Calculated properties

## Sr2CdRuO6 (C2/m)
DFT-r2SCAN results
Bader volume averaged over Sr sites: 16.5 Å3
Bader volume averaged over Cd sites: 13.3 Å3
Bader volume averaged over Ru sites: 9.2 Å3
Bader volume averaged over O sites: 13.2 Å3

## Li₃Pd₃Al₂ (R3m, #160)
DFT-r2SCAN results
unscreened free-carrier plasma energy ħω_p: 6.32 eV
smallest principal Drude plasma energy ħω_p: 5.72 eV
energy of the lowest-lying plasmon: 11.78 eV
plasmonic figure of merit −ε′/ε″ at 633 nm: 2.0
solar absorptance of an opaque sample: 23 %
visible light transmittance of a 10 nm film: 43 %

## Er₂Fe₁₂P₇ (Pm, #6)
DFT-r2SCAN results
Bader partial charge averaged over Er sites: 1.61 e
Bader partial charge averaged over Fe sites: 0.38 e
Bader partial charge averaged over P sites: -1.11 e

## CsRbAgSb (Ama2, #40)
r²SCAN+rVV10 results
mh* along a: 3.0 mₑ
hole effective mass along b: 3.2 mₑ
hole effective mass along [001]: 5.2 mₑ

## MnPtRhO₆ (P3̄1c, #163)
DFT-r2SCAN results
Bader volume averaged over Mn sites: 7.2 Å3
Bader volume averaged over Pt sites: 11.6 Å3
Bader volume averaged over Rh sites: 10.4 Å3
Bader volume averaged over O sites: 10.0 Å3

## Dy₂CdTe₄ (Fd3̄m, #227)
r²SCAN+rVV10 results
conduction-band effective mass: 0.17 mₑ

## U₄PSe₃ (P2/m, #10)
DFT-r2SCAN results
Vzz(P): -0.30 ×10²¹ V/m²
P quadrupolar asymmetry parameter ηQ: 0.50

## Y₃TiAl₈ (R3m, #160)
DFT-r2SCAN results
Bader partial charge averaged over Y sites: 1.38 e
Bader partial charge averaged over Ti sites: 0.87 e
Bader partial charge averaged over Al sites: -0.63 e

## K3TiF6 (P-1)
r²SCAN+U results
electron DOS mass mde: 23 mₑ
effective conduction band density of states (300 K): 2.8e+21 cm⁻³
energy separation to the next conduction band of the same spin: 0.00 eV
energy distance to the bottom of the conduction band of opposite spin: 0.64 eV
hole density-of-states effective mass: 22 mₑ
hole effective density of states (Nv) at room temperature: 2.7e+21 cm⁻³

## Ca₂Pd₅Ga₄ (Fmmm, #69)
DFT-r2SCAN results
imaginary part of the interband dielectric function at 3 eV: 6.6
imaginary part of the interband dielectric function at 5 eV: 5.1

## TaV₂S₆ (P1̄, #2)
r²SCAN+rVV10 results
DOS at EF with SOC: 0.14 per eV per atom
atomisation energy per atom including spin-orbit effects: 5.12 eV per atom

## Tl₃WF₆ (C2/m, #12)
DFT-HSE06 results
theoretical band gap: 1.42 eV

## SiBr₂Cl₂ (dibromodichlorosilane) (C2/c, #15)
r²SCAN+rVV10 shifted to the HSE06 gap results
long-wavelength limit of the optical refractive index n∞: 1.73
electronic part of the relative permittivity (εel): 2.98
index of refraction n for 589 nm light: 1.75
long-wavelength birefringence: 0.062
birefringence value (Δn) at λ = 589 nm: 0.068
Vd: 42

## ScCoH₃ (Cmcm, #63)
DFT-r2SCAN results
dNN(Co–H): 1.55 angstrom
dNN(Sc–H): 2.12 angstrom

## La₃Co₂Zn₄ (C2/m, #12)
DFT-r2SCAN results
highest spin moment in any atom-centred sphere: 1.57 μ_B

## Pd₈Bi₂As (P4/mmm, #123)
DFT-r2SCAN results
Bader partial charge averaged over Pd sites: -0.18 e
Bader partial charge averaged over Bi sites: 0.62 e
Bader partial charge averaged over As sites: 0.17 e

## Ca₂SnP (Cmcm, #63)
r²SCAN+rVV10 results
N(EF): 0.23 per eV per atom

## Zr₅Al₁₁ (P4mm, #99)
DFT-r2SCAN results
unscreened free-carrier plasma energy ħω_p: 3.38 eV
smallest principal Drude plasma energy ħω_p: 1.91 eV
energy of the lowest-lying plasmon: 16.40 eV
solar absorptance of an opaque sample: 43 %
visible light transmittance of a 10 nm film: 18 %
spectral width of the hyperbolic regime: 0.00 eV

## CaHg₂CdF₈ (I4̄m2, #119)
DFT-r2SCAN results
conduction-band effective mass: 0.46 mₑ

## Mg₂IrIn (I4̄m2, #119)
DFT-r2SCAN results
imaginary part of the interband dielectric function at 0.5 eV: 14
imaginary part of the interband dielectric function at 0.75 eV: 19
imaginary part of the interband dielectric function at 1 eV: 11
imaginary part of the interband dielectric function at 1.25 eV: 8.5
imaginary part of the interband dielectric function at 1.5 eV: 10
imaginary part of the interband dielectric function at 2 eV: 17

## K₂SiP₂ (Ibam, #72)
r²SCAN+rVV10 results
band gap pressure coefficient: 16.1 meV/GPa
theoretical band-gap deformation potential dE_g/d ln V: -0.46 eV
theoretical V(∂Eg^dir/∂V): 0.21 eV
bulk modulus under hydrostatic loading: 28.4 GPa

## BiSeBr (Pnma)
r²SCAN shifted to the HSE06 gap with spin–orbit coupling results
theoretical optical absorption onset relative to Eg: 0.27 eV
direct-transition absorption onset at α = 10 × 10⁴ cm⁻¹: 2.29 eV
589 nm absorption coefficient due to k-conserving transitions: 6.1 per μm
photovoltaic efficiency limit of a 0.5 μm film from direct optical transitions: 23.5 %

## Y5Rh2Ag (I4/mcm)
DFT-r2SCAN results
Bader volume averaged over Y sites: 19.2 Å3
Bader volume averaged over Rh sites: 32.0 Å3
Bader volume averaged over Ag sites: 38.9 Å3

## HfBeSi (P6₃/mmc, #194)
DFT-r2SCAN results
Hf 5d orbital occupancy per atom: 3.2
occupied Hf 5d band centre relative to EF: -2.92 eV
Si 3p orbital occupancy per atom: 2.8
occupied Si 3p band centre relative to EF: -4.07 eV

## FeCo3Al4 (P4/mmm)
DFT-r2SCAN results
mean ε2 over 800–2500 nm (interband only, no Drude term): 28

## MnTa2O6 (P-31m)
DFT-HSE06 results
theoretical band gap: 4.21 eV

## MgNi₂O₄ (I4₁/a, #88)
r²SCAN+U results
mean atomic volume: 9.9 Å3/atom

## C₄H₈N₆O₂ (P2₁/c, #14)
r²SCAN+rVV10 results
conduction-band effective mass: 7.80 mₑ

## Ag₂MgGaTe₄ (I4̄, #82)
r²SCAN+rVV10 results
shear modulus of elasticity: 8.0 GPa
modulus of elasticity: 22.6 GPa
Poisson ratio (ν): 0.42
crystallographic density Dx: 5.47 g/cm^3
bulk modulus under hydrostatic loading: 45.5 GPa
A^U: 1.2

## ScTi4Se8 (C2)
DFT-HSE06 results
theoretical band gap: 0.76 eV

## BeSiSb₂ (I4̄2d, #122)
r²SCAN+rVV10 results
mean atomic volume: 24.3 Å3/atom

## C₁₄H₁₁Br₂Cu₂N₅ (P1̄, #2)
r²SCAN+rVV10 results
effective mass of holes at 14° to the b-axis: 25 mₑ
hole eff. mass (11° from [101̄]): 35 mₑ